First-principles data

Task: estimate the PBEsol Born charges result for the cell's unreacted Si-H bonds (9, held in place) around the step GeH3* → GeH* + H2(g) (at two bonded surface atoms (Si-GeH3 and Si-H)) on otherwise H-covered Si(110) (1.3 nm² cell) (remark: not checked against measurements; rough, from few k-points).
Answer: pre-reaction IR intensity summed over their stretching modes, with the field perpendicular to the surface 55 km/mol

Q: What does PBEsol Born charges give for the cell's unreacted O-H bonds (2, held in place) around the step O-H* + SiH3(NiPr2) → O-SiH3* + HNiPr2 on amorphous SiO2 with 4.1 OH/nm² (1.5 nm² cell) (remark: not checked against measurements; one small patch, and a learned potential made the glass; the product may have lower forms; rough, from few k-points)?
A: The total stretching-mode intensity IIR after the reaction step (surface-normal field) is 15 km/mol.